Computed values

Crystal; Space group; Case; Theory; Result
Fe7Co; Cmmm; +2.4% shear strain between [010] and [001]; MEAM (force field); "energy relative to the unstrained cell 0.774 meV/atom; shear stress 0.882 GPa"
Ge2SiN4; P21/m; +1% uniaxial strain along [001]; PET-MAD-S 1.6 (machine-learned potential); "energy relative to the unstrained cell 0.928 meV/atom; uniaxial stress, positive in tension 2.548 GPa"